First-principles data

ThK<sub>2</sub>F<sub>6</sub> (P-62m, #189) by GGA-PBEsol => lowest zone-centre optic mode frequency (negative when imaginary) 58.55 cm⁻¹, mean electronic dielectric constant ε<sub>∞</sub> 2.372, orientationally averaged refractive index in the long-wavelength limit 1.540, birefringence Δn (n<sub>e</sub> − n<sub>o</sub>) 0.043; vs measured: ThK2F6 (phase not stated): refractive index = 1.488 (at 589 nm, middle principal value)
Ru<sub>5</sub>Nb<sub>3</sub>MoTi (Pm, #6) by GGA-PBE => cell parameter a 6.905 Å, unit-cell parameter b 3.042 Å, unit cell dimension c 7.421 Å, crystal density 9.936 g/cc, mean nearest-neighbour distance 2.630 Å, cell angle beta (conventional cell) 95.81 degrees
L10 CuNi by GGA-PBE => mean carrier speed at the Fermi energy 2.906 10⁵ m/s
ordered KSnAs<sub>0.5</sub>Sb<sub>0.5</sub> (P3m1, #156), +2% uniaxial strain along [1-100], other dimensions held by GGA-PBE => mean nearest-neighbour distance 3.072 Å, shortest Sn–neighbor distance in the first coordination shell 2.820 Å, longest Sn–neighbour distance in the first coordination sphere 2.929 Å
Zr4Al3 (P6/mmm), +2.4% biaxial strain in the (0001) plane, other dimensions held by r²SCAN => mean density of states in a window of roughly ±0.2 eV centred on E<sub>F</sub> 0.437 states/eV per atom, elastic strain energy 18.59 meV per atom, mean in-plane stress σ<sub>∥</sub> (positive = tensile) 6.013 GPa
bcc In by GGA-PBEsol => mean density of states in a window of roughly ±0.2 eV centred on E<sub>F</sub> 0.472 states/eV per atom, C<sub>11</sub> 42.11 GPa, C<sub>12</sub> 44.89 GPa, C<sub>44</sub> 10.53 GPa
TaTiAlO<sub>6</sub> (P4<sub>2</sub>nm, #102) by LDA => calculated minimum vertical band gap 1.866 eV
Cd<sub>2</sub>SO (P4/mmm, #123), +0.5% biaxial strain in the (110) plane by PET-OMat-S (machine-learned potential) => volume per atom 17.5 Å3/atom